{"compound": "surface reaction NH3(ads) + Cl(ads) → NH2(ads) + HCl(ads) on Si/Ti-terminated Ti5Si3(0001)", "method": "r2SCAN+rVV10//rev-vdW-DF2", "remark": "not checked against measurements; run without spin, with rev-vdW-DF2's change with spin added; the program warned about an electronic state", "reaction energy E_rxn, non-interacting separate adsorbates [eV]": 2.15}
{"compound": "reactant complex (RC) for the ligand-exchange reaction In(C2H5)(CH3)2 + Zn(C2H5)2 → In(C2H5)2(CH3) + Zn(C2H5)(CH3) in the gas phase", "system": "in the singlet electronic state", "method": "PW6B95-D3(BJ)//ωB97X-D3(BJ)", "remark": "not checked against measurements", "enthalpy at 298 K with respect to the infinitely separated reactants [kJ mol⁻¹]": -30.1}
{"compound": "amorphous In-Ga oxide (In:Ga = 2:1)", "system": "O atom (bonded to 3 In; 3.45 Å from the defect) at an O vacancy (charge 0; the missing O was bonded to 4 In; nearest metals In at 1.8 Å, In at 1.9 Å, In at 2.4 Å, In at 2.5 Å and Ga at 3.5 Å)", "method": "LAK on r2SCAN geometries", "remark": "such values missed their lab check; a learned potential made the glass", "¹⁷O quadrupolar coupling constant C_Q [MHz]": 3.09}
{"compound": "C_Si near the interface of SiO2 with the polar (0001) and (000-1) faces of 4H-SiC", "system": "5.2 Å into amorphous SiO2 from interface 2 (C face, (000-1), of 4H-SiC), site bonded to 4 O", "method": "HISS", "remark": "one site in one model; shallow levels aren't counted", "equilibrium defect charge at E_F − E_V = 0, referenced to the 4H-SiC valence band [e]": 1, "thermodynamically stable charge state with the Fermi level at the 4H-SiC CBM [e]": 0.00}
{"compound": "aqueous-phase hydrolysis of the Cd-Se linkage by water in the Cd(OH)(H2O)2-SeH cluster representing CdSe", "system": "hydrolysis pathway, in pure water, 3 extra water molecules treated explicitly", "method": "ωB97M-V/C-PCM//B3LYP-D4", "remark": "this method missed its lab check; the change with temperature is unreliable; the metal has fewer neighbors than in many solids, so may react far more easily than its film; the metal may hold too few waters; ωB97M-V's barriers on metals are below measured ones", "log10 of the per-bond transition state theory rate in s⁻¹ at 80 °C in pure H2O": 3.3, "log10 of the per-bond transition state theory rate in s⁻¹ at 160 °C in pure H2O": 4.6}
{"compound": "Ru2Al3", "space_group": "I4/mmm, no. 139", "system": "Ga diffusing by the vacancy mechanism, substitutional on the Al site, paired with an Al vacancy, chemical potentials limited by the elemental phases or spontaneous vacancy formation, competing compounds neglected", "method": "DFT-r2SCAN", "remark": "this method missed its lab check; an upper bound; diffusion in real samples may be far faster", "E_a for diffusion, equilibrium c_v, Ru-rich [eV]": 2.89, "E_a for diffusion, equilibrium c_v, Al-rich [eV]": 4.16}
{"compound": "C", "space_group": "Fd-3m", "system": "Al on C's site next to a vacancy of C, charge -2, spin 1/2, about C2h symmetry, nucleus: C with 4 C at 1.53 to 1.55 Å, 2.45 Å from the atom with the most spin, mean of 4 alike", "method": "r2SCAN on HSE06 geometries", "remark": "in a test radical the isotropic part was over 25% off the all-electron value", "isotropic HFCC for ¹³C [MHz]": 8.27, "dipolar ¹³C hyperfine coupling constant T (A∥ = a_iso + 2T) [MHz]": 1.91}
{"compound": "Bi solute at the CSL-matched Mo(110)‖Ru(0001) interface", "system": "1.05 nm² of interface per solute atom, supercell with 15:16 surface cells, rotation angle 24.7°, in-plane strains in Ru of 3% and 0.9%", "method": "DFT-PBEsol", "remark": "the same calculation in r2SCAN missed its lab check; an idealized interface, with no sites tried inside the Ru", "Rice-Wang strengthening energy per solute atom (positive = strengthening, negative = embrittling), solute remaining on the Mo surface [eV]": -3.15}
{"compound": "clean phosphorus-terminated silicon (001) surface, 2×1", "system": "neutral S atom on Si's site, in-plane supercell area 2.36 nm²", "method": "HSE06-D3(BJ)//r2SCAN+rVV10", "remark": "r2SCAN+rVV10 missed its lab check; includes a rearrangement of the surface; its electronic state is in doubt; may include the trapping of the dopant's carrier", "energy of the atom in the second layer relative to the ninth layer [eV]": -0.81, "layer-9-to-layer-3 segregation energy, inter-row position, negative values favour segregation [eV]": -0.21}
{"compound": "zinc-blende GaAs", "space_group": "F-43m", "system": "interstitial Ru, net spin 1 μB at charge +1 and 2 μB at charge 0", "method": "DFT-r2SCAN", "remark": "such energies were too low in their lab check", "vertical emission energy for radiative electron capture at charge state +1 [eV]": 0.44, "vertical absorption energy for exciting an electron from the defect at charge 0 to the conduction band [eV]": 0.74, "classical (Franck-Condon) emission energy for radiative hole capture at charge 0 [eV]": 0.22, "vertical optical transition energy for hole ionization at q = +1 [eV]": 0.52}
{"compound": "atomic H adsorbed on Si-terminated TaSi2(10-12) precovered with 13.8 H per nm²", "system": "1.53 nm² cell", "method": "RPBE//rev-vdW-DF2", "remark": "the same calculation in rev-vdW-DF2 missed its lab check on clean surfaces; the surface itself rearranges", "ΔE_f (vs. H2(g)) [eV]": 0.04, "change in adsorption energy relative to the clean surface (positive = weaker binding) [eV]": 0.26}
{"compound": "amorphous SiO2 bearing 4.1 fluorine atoms per square nanometer", "system": "N atom (bonded to 2 C and Hf, and to Si of the surface) of intact adsorbed HfCp(NMe2)3, surface coverage 0.69 nm⁻²", "method": "r2SCAN ΔSCF on r2SCAN+rVV10 geometries", "remark": "its lab check passed, but had no case like this; one small patch, and a learned potential made the glass; the surface is metastable, as it has a lower form", "BE(N 1s) relative to E_vac of the surface prior to adsorption (single-line experimental calibration) [eV]": 404.97}
{"compound": "Ru(0001), with a quarter layer of O in hcp hollows (2×2)", "system": "band of the antisymmetric C-H stretch of CH3 bonded to Al (2 modes per cell) at the reacting site after the step AlMe3 → AlMe2* + Me*, 1.0 nm² per periodic cell", "method": "rev-vdW-DF2", "remark": "such values missed their lab check in r2SCAN+rVV10; the product may have lower forms", "harmonic freq. (intensity-weighted avg.) [cm^-1]": 3004}
{"compound": "Ir(CH2CHCH)* → Ir* + CH2CHCH* on the Ir(100) surface", "method": "rev-vdW-DF2", "remark": "this method puts whole depositions too far uphill", "reaction energy E_rxn, non-interacting separate adsorbates [eV]": -0.09}
{"compound": "β-Si3N4(0001) surface with 6.0 Cl atoms and 6.0 NH groups per nm²", "system": "etch step (*N)2(*NH)SiCl + H2O(g) → (*N)2SiCl(OH)···*NH2 (H2O adding across the Si-N back bond (to *NH)), A_cell = 1.50 nm²", "method": "r2SCAN+rVV10", "remark": "this method missed its lab check on barriers; other bonds change too; the product isn't quite the equation's", "reverse activation energy [eV]": 1.52}
{"compound": "bare TiN(100)", "system": "surface Ti atom (bonded to 5 N, and to N of the adsorbate; 0.4 Å above the adsorbate-free surface's top heavy atom) beside intact adsorbed NH, coverage 0.86 per nm²", "method": "r2SCAN on r2SCAN+rVV10 geometries", "remark": "a bond of the surface opens", "ground-state QTAIM charge of Ti [e]": 1.94, "Bader charge of Ti with the core hole (hole charge included) [e]": 1.64}
{"compound": "tantalum diboride", "space_group": "P6/mmm, no. 191", "system": "O interstitial, most favorable position, O 2-fold coordinated by B", "method": "DFT-r2SCAN", "remark": "the real crystal is probably full of vacancies, unlike this ideal one", "minimum O-B distance [Å]": 1.43, "distance between the O atom and the closest B site of the perfect lattice [Å]": 1.12}
{"compound": "an O vacancy with added 2 F near the interface of monoclinic HfO2(001) on amorphous SiO2", "system": "0.6 Å into the amorphous SiO2 from interface 1", "method": "TASK", "remark": "one site in one model; a metastable level in HSE06; the same calculation in HSE06 missed its lab check", "CTL (+1/0) relative to the m-HfO2 VBM [eV]": 0.32, "CTL (0/-1) relative to the m-HfO2 VBM [eV]": 5.33, "CTL (-1/-2) relative to the m-HfO2 VBM [eV]": 4.50}
{"compound": "clean Al(111)", "system": "band of the Al-Cl stretch of Cl bonded to Al and Mo (mixed with the antisymmetric Mo-Cl stretch of Cl bonded to Al and Mo; Al-Mo stretch of Mo bonded to four Al and four Cl; 3 modes per cell) at the reacting site before the step MoCl4* → MoCl3* + Cl* (earlier: MoCl5 dissociates at its bond to Cl), 1.1 nm² per periodic cell", "method": "DFT-PBEsol", "remark": "such values missed their lab check in r2SCAN+rVV10", "harmonic freq. (intensity-weighted avg.) [cm^-1]": 325}
{"compound": "a single Ru adatom on Pt(111) with a quarter monolayer of N", "method": "RPBE", "remark": "not checked against measurements; the adatom is metastable, as it's lower once it enters or rearranges the surface; it may sink or react before it hops; the added element's arrangement is assumed", "adatom migration barrier for hopping in the most favorable direction [eV]": 0.868}
{"compound": "trinickel aluminide", "space_group": "Pm-3m, no. 221", "system": "vacancies created by randomly removing Al atoms, 48% Al-site defects, equivalent to 12.0 in every 100 lattice sites, spins initialized ferromagnetically", "method": "r2SCAN on PBEsol geometries", "remark": "any ferromagnetism of this host is weak, and may not be real; the lattice partly rebuilt itself on relaxing; a cell changed shape, which a film might not allow; this functional tends to overestimate metals' moments", "mean absolute local magnetic moment [Bohr magnetons]": 0.42, "largest absolute magnetic moment on any atom [Bohr magnetons]": 0.81}
{"compound": "2H-moly disulfide", "system": "complex formed by N substituting for S and P substituting for S, 2H polytype, at the measured lattice, charge 0, C3v symmetry, local vibrational mode: the 2nd highest of 2", "method": "DFT-r2SCAN", "remark": "the structure may be metastable in r2SCAN", "vibrational frequency in the harmonic approximation [cm^-1]": 530, "harmonic frequency ω with nitrogen-15 substituted for the defect's nitrogen-14 atom [cm^-1]": 518}
{"compound": "AlCl3 on Al/Ni-terminated NiAl(110) with 22.4 preadsorbed Ni atoms per nm²", "system": "slab cell with a surface area of 0.94 nm²", "method": "rev-vdW-DF2", "remark": "this method missed its lab check on clean surfaces; the surface itself rearranges; the program warned about an electronic state; the layer rearranges into a higher form than its reference, and a lower one may exist", "chemisorption or physisorption energy (negative if bound) [eV]": -2.68, "change in adsorption energy relative to the clean surface (positive = weaker binding) [eV]": -0.99}
{"compound": "MgZnSe2", "space_group": "P-4m2, no. 115", "system": "Pt interstitial, chemically ordered alloy", "method": "DD-RSH-CAM", "nearest-neighbor Pt-Se distance (charge state +2) [Å]": 2.56, "nearest-neighbor Pt-Se distance (charge state +1) [Å]": 2.33, "nearest-neighbor Pt-Zn distance (charge state 0) [Å]": 2.37}
{"compound": "zinc-blende boron nitride", "system": "Ti substituting for B, total magnetization (μB): 0 for q = +1, 1 for q = 0", "method": "DD-r2SCAN", "remark": "such values missed their lab check", "emission FWHM at 0 K for electron capture in charge state +1 [eV]": 0.63, "emission FWHM at 0 K for hole capture in charge state 0 [eV]": 0.60}
{"compound": "4H-carborundum", "system": "complex formed by vanadium substituting for Si and a F interstitial, 4H polytype, charge -1, spin 1/2, on the hexagonal site of Si, about Cs symmetry, nucleus: V with 1 F at 1.89 Å and 4 C at 1.99 to 2.03 Å, part of the defect and with the most spin", "method": "DFT-HSE06", "remark": "a mean over unlike nuclei or directions", "integrated spin magnetization in the atom's Voronoi volume [electrons]": 1.038, "spin-up minus spin-down s occupation in the atom's PAW sphere [electrons]": 0.009, "p contribution to the site's PAW-sphere spin magnetisation [electrons]": 0.001, "atomic d spin population ρ_d (PAW sphere) [electrons]": 1.019}
{"compound": "a free-standing (010) film of 6 cation layers cut from polar orthorhombic (Pca21) Hf0.5Zr0.5O2", "system": "polar axis c, Hf and Zr in alternate planes, with 2 × (O replaced by NH) on each face per 27 Å² cell", "method": "LDA on r2SCAN+rVV10 geometries", "remark": "not checked against measurements; the bare film is only metastable", "ΔE per O → NH substitution vs. the bare slab (NH3 in, H2O out, negative if favorable) [eV]": 0.755}
{"compound": "2×1-reconstructed Si0.5Ge0.5(100) with one H on each dimer atom, modified by adding O at 6.5 per nm²", "system": "recoil ejection of SiHO2 from the surface, kick along the outward normal to the group SiHO2 as a whole with ligands that it shared with its neighbours, which has 1 Si-O, 1 O-Ge and 1 O-Si bonds to the surface and whose Si lies 1.21 Å below the highest atom, 1.22 nm² cell at 0 K, one trajectory after a recoil of 16.16 eV", "method": "r2SCAN molecular dynamics", "restoring force on SiHO2 at 85.15 fs [eV/Å]": 0.58, "restoring force on SiHO2 at 104.65 fs [eV/Å]": 0.21}
{"compound": "clean AlN(10-10) slab", "system": "C atom (in C2H6N; bonded to 3 H and N; one of 2 alike) of reacted Ta(NMe2)5 (split into C8H24N4Ta (on Al and N) and C2H6N (on Al)), surface coverage 0.59 nm⁻²", "method": "r2SCAN ΔSCF on r2SCAN+rVV10 geometries", "remark": "not checked against measurements; other products may be lower", "C 1s XPS binding-energy shift relative to C bonded to 3 H and N in gas-phase pentakis(dimethylamino)tantalum [eV]": -0.56, "initial-state part of the C 1s shift (relative to C bonded to 3 H and N in gaseous Ta(NMe2)5) [eV]": 0.45, "final-state (screening) part of the C 1s shift (relative to C bonded to 3 H and N in gaseous Ta(NMe2)5) [eV]": -1.01}
{"compound": "hydrolytic cleavage of the Si-O bond in aqueous Si(CH3)F2-OSiH3 (a cluster representing a low-k OSG dielectric)", "system": "microsolvated by 3 additional waters, in pure water, associative channel", "method": "LC-ωPBE-D3(BJ)/SMD//B3LYP-D4", "remark": "this method missed its lab check; the change with temperature is unreliable", "log10 of the per-bond transition state theory rate in s⁻¹ at 80 °C in pure H2O": 1.0, "log10 of the per-bond transition state theory rate in s⁻¹ at 160 °C in pure H2O": 1.6}
{"compound": "bixbyite diindium trioxide", "system": "complex formed by C substituting for O and a H interstitial, total magnetization (μB): 1 for q = 0, 0 for q = -1", "method": "DFT-HSE06", "remark": "one charge is never the lowest (negative U); the carrier changes its orbital on the way; such barriers missed their lab check, and real ones can be far lower", "classical e⁻ capture barrier (CCD curve crossing, q_initial = 0) [eV]": 0.13, "Marcus electron-capture barrier, q = 0 [eV]": 0.08}
{"compound": "InAs (F-43m) with Ca on 6.25% of the In sites (1.1×10²¹ cm⁻³)", "system": "periodic array of neutral dopants, at the undoped r2SCAN+rVV10 lattice, no spin-orbit coupling", "method": "LAK on r2SCAN geometries", "remark": "not checked against measurements", "Fermi-surface band velocity as a fraction of the undoped band's, corrected for folding by the dopant superlattice": 0.76, "retained spectral weight (unfolded band, Fermi surface) [%]": 82, "site-projected band weight on Ca (Fermi surface) [%]": 3.6, "contribution of the replaced host atom to the band at the Fermi surface before doping [%]": 1.7}